According to LDA, a (010)-oriented ordered PbZr0.5Ti0.5O3 surface [Amm2, no. 38] (8.0 Å film) has an electron affinity of 3.0 eV. At the optB88-vdW level, an ultrathin sheet of BiSbSeTe2 [R3m, no. 160] (2 layers) (remark: doubtful) shows an electron affinity of 4.4 eV. According to PBE, MnZrO3 [R3c, no. 161] has a largest spin moment on one atom of 3.962 μB. At the PET-OMAD-S (machine-learned potential) level, ordered W0.75Mo0.25TeSe [Pm, no. 6] (remark: doubtful: it includes the strain energy of another functional's geometry) shows an energy of mixing from W3MoTe8 and W3MoSe8 in the Pm structure of -8.769 meV/atom.